Simulation summary

formula  space group  system  theory  remark  result
wurtzite SiC  -  -3% axial strain in the [0001] direction  GFN1-xTB (tight binding)  -  ΔE vs. the undeformed cell 14.63 meV atom⁻¹; uniaxial stress (+ tensile, − compressive) -13.84 GPa
ordered Sc0.25In0.25Al0.5N  C2/m  -1% equibiaxial strain in (001)  PBEsol  -  ΔE vs. the undeformed cell 2.996 meV atom⁻¹; direction-averaged in-plane stress σ_ip (positive for tension) -4.621 GPa
CdBeZn2S4  P3m1  [1-100]–[0001] shear strain: +6.75%  MACE-MPA-0 (machine-learned potential)  -  ΔE vs. the undeformed cell 6.541 meV atom⁻¹; shear stress component 1.502 GPa
La2Zn2PSbO2  P4mm  +3% uniaxial strain along [100], other dimensions held  PBEsol  -  ΔE vs. the undeformed cell 7.729 meV atom⁻¹; uniaxial stress (+ tensile, − compressive) 4.145 GPa
α-Sn  Fd-3m  +0.8% uniaxial strain along [001]  PET-OMat-S (machine-learned potential)  -  ΔE vs. the undeformed cell 0.237 meV atom⁻¹; uniaxial stress (+ tensile, − compressive) 0.240 GPa
Ga4Se3S  P63mc  +2.4% biaxial strain in the (0001) plane, other dimensions held  SevenNet-0+D3(BJ) (machine-learned potential)  -  ΔE vs. the undeformed cell 8.314 meV atom⁻¹; direction-averaged in-plane stress σ_ip (positive for tension) 2.240 GPa
HgMoO4  C2/c  +0.8% axial strain in the [100] direction  PBEsol  -  ΔE vs. the undeformed cell 0.378 meV atom⁻¹; uniaxial stress (+ tensile, − compressive) 1.125 GPa
zinc-blende BeTe  -  [110]–[001] shear strain: +2.25%  MACE-MPA-0+D3(BJ) (machine-learned potential)  -  ΔE vs. the undeformed cell 1.888 meV atom⁻¹; shear stress component 1.203 GPa
Ba2Br5  Ibam  -1.5% biaxial strain in the (001) plane  optPBE-vdW  -  ΔE vs. the undeformed cell 2.797 meV atom⁻¹; direction-averaged in-plane stress σ_ip (positive for tension) -0.869 GPa
K2NiF4-type Ca2SiO4  I4/mmm  [001]–[100] shear strain: +1.5%  MACE-MPA-0 (machine-learned potential)  -  ΔE vs. the undeformed cell 0.874 meV atom⁻¹; shear stress component 1.698 GPa
CaAg2GeS4  I222  uniaxial strain ∥ [100]: +1.5%, transverse dimensions constant  r2SCAN+D3(BJ)  -  ΔE vs. the undeformed cell 1.553 meV atom⁻¹; uniaxial stress (+ tensile, − compressive) 1.536 GPa
D1a WNi4  -  -2% axial strain in the [100] direction  CHGNet 0.3.0 (machine-learned potential)  -  ΔE vs. the undeformed cell 1.599 meV atom⁻¹; uniaxial stress (+ tensile, − compressive) -2.240 GPa
diamond (C)  -  -2.4% axial strain in the [111] direction  SCC-DFTB (tight binding)  -  ΔE vs. the undeformed cell 14.72 meV atom⁻¹; uniaxial stress (+ tensile, − compressive) -35.76 GPa
Mg2CuGaSe4  I-42m  +2.4% axial strain in the [110] direction  r²SCAN  -  ΔE vs. the undeformed cell 2.706 meV atom⁻¹; uniaxial stress (+ tensile, − compressive) 1.478 GPa
open-framework Si (Si24)  -  -0.8% axial strain in the [010] direction  BEEF-vdW  -  ΔE vs. the undeformed cell 0.802 meV atom⁻¹; uniaxial stress (+ tensile, − compressive) -1.435 GPa
LaAuSe2  C2/m  -2% biaxial strain in the (001) plane  SevenNet-0 (machine-learned potential)  -  ΔE vs. the undeformed cell 3.082 meV atom⁻¹; direction-averaged in-plane stress σ_ip (positive for tension) -0.789 GPa
Cs2GeP2  Ibam  -2.4% equibiaxial strain in (100)  r2SCAN+SOC  -  ΔE vs. the undeformed cell 7.181 meV atom⁻¹; direction-averaged in-plane stress σ_ip (positive for tension) -1.409 GPa
WPd2Ag  P4/mmm  +1.5% equibiaxial strain in (001)  EAM (force field)  -  ΔE vs. the undeformed cell 2.486 meV atom⁻¹; direction-averaged in-plane stress σ_ip (positive for tension) 1.518 GPa
rhombohedral LaAlO3  -  -4.5% equibiaxial strain in (0001)  PBEsol  -  ΔE vs. the undeformed cell 65.69 meV atom⁻¹; direction-averaged in-plane stress σ_ip (positive for tension) -23.44 GPa
PbAt2  P63mc  uniaxial strain ∥ [11-20]: +2.4%, transverse dimensions constant  LDA  -  ΔE vs. the undeformed cell 2.160 meV atom⁻¹; uniaxial stress (+ tensile, − compressive) 0.678 GPa
Au3Cu5  Cmmm  +2.4% equibiaxial strain in (001)  EAM (force field)  -  ΔE vs. the undeformed cell 6.263 meV atom⁻¹; direction-averaged in-plane stress σ_ip (positive for tension) 2.882 GPa
HfSc3Ta4Ga4  I4mm  -4.5% axial strain in the [100] direction  HSE06  doubtful  ΔE vs. the undeformed cell 37.63 meV atom⁻¹
Sr4GeTeI2  P2/m  -1.5% uniaxial strain along [100]  r²SCAN  -  ΔE vs. the undeformed cell 1.096 meV atom⁻¹; uniaxial stress (+ tensile, − compressive) -0.600 GPa
ScAlPAs  R3m  +0.5% biaxial strain in the (11-20) plane  PET-MAD-S 1.6 (machine-learned potential)  -  ΔE vs. the undeformed cell 0.423 meV atom⁻¹; direction-averaged in-plane stress σ_ip (positive for tension) 0.578 GPa
BeZnO2  I-42d  +1.5% equibiaxial strain in (100)  r²SCAN  -  ΔE vs. the undeformed cell 2.775 meV atom⁻¹; direction-averaged in-plane stress σ_ip (positive for tension) 3.358 GPa
ordered In0.25Ga0.25Al0.5N  R3m  -2.4% equibiaxial strain in (0001)  PET-OMAD-S (machine-learned potential)  -  ΔE vs. the undeformed cell 16.72 meV atom⁻¹; direction-averaged in-plane stress σ_ip (positive for tension) -9.764 GPa
zinc-blende Si0.5Ge0.5  -  [001]–[110] shear strain: +4.5%  PBEsol  -  ΔE vs. the undeformed cell 9.361 meV atom⁻¹; shear stress component 3.139 GPa
NiGe  P4/nmm  -4.5% (110) biaxial strain, out-of-plane dimension fixed  PET-MAD-S 1.6 (machine-learned potential)  -  ΔE vs. the undeformed cell 73.91 meV atom⁻¹; direction-averaged in-plane stress σ_ip (positive for tension) -23.30 GPa
SrCoO6Br  P312  +1% axial strain in the [0001] direction  PBEsol  -  ΔE vs. the undeformed cell 0.481 meV atom⁻¹; uniaxial stress (+ tensile, − compressive) 1.243 GPa
alpha-Ti  P63/mmc  uniaxial strain ∥ [11-20]: +1%, transverse dimensions constant  MEAM (force field)  -  ΔE vs. the undeformed cell 0.911 meV atom⁻¹; uniaxial stress (+ tensile, − compressive) 1.635 GPa
ordered Ga0.25Al0.75N  R-3m  -1% equibiaxial strain in (0001)  TM  -  ΔE vs. the undeformed cell 3.884 meV atom⁻¹; direction-averaged in-plane stress σ_ip (positive for tension) -7.012 GPa
BeZn4S3Te2  R3m  +1% equibiaxial strain in (10-10)  r²SCAN  -  ΔE vs. the undeformed cell 1.622 meV atom⁻¹; direction-averaged in-plane stress σ_ip (positive for tension) 1.169 GPa